Simulation summary

Q: What does PET-OMat-S (machine-learned potential) give for Zr3SiC4 (space group P63mc)?
A: The heat of formation is -0.32 eV per atom.

Q: What does PBEsol give for a neutral C interstitial in cubic lutetium dihydride (24-atom host supercell, Lu-rich regime)?
A: The defect formation energy is 1.52 eV.